DFT results

Crystal & Symmetry & System & Theory & Remark & Result & measured \\
\hline
Ti$_{4}$CaP$_{6}$O$_{24}$ & R$\bar{3}$, #148 & +2.25% uniaxial strain along [0001], other dimensions held & PBEsol & doubtful & hole effective mass (harmonic mean over directions) 6.223 m_0 & - \\
BiCuSe$_{2}$ & R3m, #160 & - & MACE-MPA-0 (machine-learned potential) & - & cell volume per atom 27.5 Å³ per atom & - \\
GaInSc$_{2}$O$_{6}$ & R3, #146 & R3 order with 62% unlike pairs & PBE & - & calculated bandgap energy 2.89 eV & - \\
A15 trimolybdenum silicide & Pm$\bar{3}$n, #223 & - & SCAN & doubtful & electronic DOS in a window of about ±0.2 eV centered on the Fermi energy 0.464 states/eV per atom & - \\
tantalum carbide & P6$_{3}$/mmc, #194 & started as wurtzite & PET-OMat-S (machine-learned potential) & - & E$_{f}$ -0.46 eV/atom & TaC (Fm-3m): formation enthalpy -35 kcal/mol (298 K) \\
sodium tantalate & R$\bar{3}$, #148 & - & RPBE & - & calculated bandgap energy 4.64 eV & NaTaO3 (orthorhombic perovskite, Pnma): band gap 4.0 eV \\
ZrTiPd2Si4 & Pm & -1% biaxial strain in the (100) plane & LDA & - & calculated bandgap energy 0.00 eV & - \\
Zn$_{3}$Mg$_{2}$O$_{5}$ & Imm2, #44 & +2% uniaxial strain along [100], other dimensions held & rigid-ion Morse (force field) & - & strain energy 2.994 meV/atom; σ$_{uniaxial}$ (tensile > 0) 3.992 GPa & - \\
SiGeN$_{2}$O & P2$_{1}$, #4 & - & HSE06@PBE & - & calculated minimum direct energy gap 5.480 eV & - \\
Ir$_{4}$Mo$_{2}$NbTaSi$_{4}$ & Pm, #6 & -1.6% biaxial strain in the (001) plane & PET-OMat-S (machine-learned potential) & - & cell volume per atom 14.4 Å³ per atom & - \\
Ni$_{3}$Pt$_{3}$CoPd & Pmm2, #25 & - & PET-OMat-S (machine-learned potential) & without LO-TO splitting & highest-frequency Γ mode without LO–TO splitting 239 cm^-1 & - \\
NiSnO2Cl2 & - & sheet & PBE & doubtful: the k-mesh, or the interpolation on it, may be too coarse & net spin moment 0.34 μB/atom & - \\